First-principles data

## PuCoSbH in #156
r²SCAN results
E(VB) − E(VB−1) in the spin channel of the valence-band maximum: 0.01 eV

## Ni₂Mo₃O₈ in #186
r2SCAN+U results
E(VB) − E(VB−1) in the spin channel of the valence-band maximum: 0.00 eV

## SmCrS3 in Pnma
r²SCAN results
E(VB) − E(VB−1) in the spin channel of the valence-band maximum: 0.00 eV

## Na3Ag3CoCl8 in R-3m
r2SCAN+U results
E(VB) − E(VB−1) in the spin channel of the valence-band maximum: 0.00 eV

## Cs₂TcBr₅Cl in #107
r2SCAN+rVV10 results
E(VB) − E(VB−1) in the spin channel of the valence-band maximum: 0.00 eV

## CuPd₂F₆ in #15
r2SCAN+rVV10 results
E(VB) − E(VB−1) in the spin channel of the valence-band maximum: 0.08 eV

## FeAuO₃ in #12
r2SCAN+U results
E(VB) − E(VB−1) in the spin channel of the valence-band maximum: 0.36 eV

## Ti₃O₅ in #36
r2SCAN+U results
E(VB) − E(VB−1) in the spin channel of the valence-band maximum: 0.00 eV

## K₂NaPuBr₆ in #14
r2SCAN+rVV10 results
E(VB) − E(VB−1) in the spin channel of the valence-band maximum: 0.00 eV
energy spacing ΔE between the α- and β-spin valence-band tops: 1.87 eV

## LiCoTiSe3 in P21/m
r²SCAN results
E(VB) − E(VB−1) in the spin channel of the valence-band maximum: 0.04 eV

## CsZnPdF6 in Imma
r²SCAN results
E(VB) − E(VB−1) in the spin channel of the valence-band maximum: 0.00 eV

## Ba2Fe2O5 in P4/mmm
r2SCAN+U results
E(VB) − E(VB−1) in the spin channel of the valence-band maximum: 0.00 eV